Calculated properties

| compound | symmetry | functional | ΔH_f [eV atom⁻¹] |
|---|---|---|---|
| Al1 N3 Nb1 W1 | #189 | PET-OMAD-S (machine-learned potential) | -0.88 |